hydroxylated monoclinic HfO$_2$ (001) facet with 7.6 μ-OH groups per nm², surface Hf atom (bonded to 6 O, and to N of the adsorbate; 1.1 Å below the adsorbate-free surface's top heavy atom) beside intact adsorbed N2H4, surface coverage 0.95 nm⁻²; r²SCAN ΔSCF on r²SCAN+rVV10 geometries (remark: its lab check passed, but had no case like this; its calibration, in a metal, may not carry over; less sure for a transition metal in a compound); binding energy E$_b$ of the hafnium 4f7/2 level with respect to the vacuum level of the surface without adsorbates (calibrated to one measured line): 21.38 eV